Simulation summary

compound; system; functional; remark; result
gas-phase dissociative electron attachment e⁻ + SnH(OMe) → SnH + OCH3⁻; -; PBE0-D3(BJ)//ωB97X-D3(BJ); not checked against measurements; thermochemical threshold energy at 0 K 1.73 eV
SiO₂(101) (α-cristobalite, 4.9 single SiOH/nm²); reaction aniline → NHPh* + H* (by N-H scission, opening one of the surface's Si-O bonds), at a gas pressure of 10 Pa, in a 1.63 nm² simulation cell; transition-state theory on HSE06-D3(BJ)//r²SCAN+rVV10; "r2SCAN+rVV10 missed its lab check on sticking probabilities; the product can fall back, so it assumes a further step that takes 1 s; with estimated vibrations"; "log10 of the net rate per site in s⁻¹, ignoring competing reactions (150 °C) -21.9; log10 of the net rate per site in s⁻¹, ignoring competing reactions (250 °C) -20.5; log10 of the net rate per site in s⁻¹, ignoring competing reactions (350 °C) -19.6; log10 of the net rate per site in s⁻¹, ignoring competing reactions (450 °C) -18.9"